First-principles data

r²SCAN run on h-BN, O-Be pair (O_{N}–Be_{B}), expt. lattice, Q = 0 finished: Bader charge of B (mean over 2 atoms 1.9 Å from the defect's centre) = 2.25 e, Bader charge of N (mean over 2 atoms 2.0 Å from the defect's centre) = -2.26 e, Bader charge of N (mean over 2 atoms 2.6 Å from the defect's centre) = -2.22 e, Bader charge of B (mean over 2 atoms 2.7 Å from the defect's centre) = 2.22 e, Bader charge of N (mean over 2 atoms 3.1 Å from the defect's centre) = -2.23 e, Bader charge of B (mean over 2 atoms 3.2 Å from the defect's centre) = 2.22 e